First-principles data

Q: What does rev-vdW-DF2 give for the band of the antisymmetric Si-C stretch of CH3 bonded to Si (mixed with the Al-O stretch of OH bonded to two Al; rock of CH3 bonded to Si; 2 modes per cell) at the reacting site after the step O-H* + SiMe3(NMe2) → O-SiMe3* + HNMe2 on hydroxylated α-Al2O3(0001), with 15.3 bridging OH per nm² (1.4 nm² cell) (remark: the product may have lower forms)?
A: The mean length of the stretching bonds is 1.890 Å.

Q: What does r²SCAN+rVV10 give for the band of the O-H stretch of weakly hydrogen-bonded OH bonded to Si (one mode per cell) at the reacting site after the step O-H* + Hf(MeCp)2Me(OMe) → O-Hf(MeCp)Me(OMe)* + MeCpH on (101)-oriented alpha-cristobalite SiO2 with 4.9 Q3 Si-OH surface sites per nm² (cell area 1.6 nm²) (remark: the product may have lower forms)?
A: The mean length of the stretching bonds is 0.966 Å, the Cartesian force constant between the bond's two atoms (along the bond) is 48.3 eV/Å² and the hydrogen-bond length from H to O is 2.40 Å.

Q: What does r²SCAN+rVV10 give for the band of the antisymmetric Si-H stretch of SiH3 bonded to Si (mixed with the antisymmetric Si-H stretch of SiH3 bonded to C; one mode per cell) at the reacting site after the step Si2H6(g) → SiH3* + SiH3* (at the two atoms of one dimer (bare Si and bare C)) on Si(001)-2×1 with adsorbed H on all spectator sites (cell area 2.4 nm²) (remark: the product may have lower forms)?
A: The mean length of the stretching bonds is 1.485 Å, the Cartesian force constant between the bond's two atoms (along the bond) is 16.6 eV/Å² and the share of the named motion in the band is 51 %.

Q: What does DFT (PBEsol) give for the band of the Si-N stretch of NH2 bonded to Hf and Si (the higher in wavenumber of 2 such; one mode per cell) at the reacting site after the step N-H* + N-Hf(NH2)3* → (N)2Hf(NH2)2* + NH3 (earlier: HfCl4 binds at N-H and loses Cl as HCl, then NH3 replaces the grafted group's Cl with NH2, releasing HCl (three times)) on (0001) face of beta-Si3N4 carrying 6.0 NH2 sites and 6.0 NH sites per nm² (cell area 1.5 nm²) (remark: the product may have lower forms)?
A: The mean length of the stretching bonds is 1.757 Å.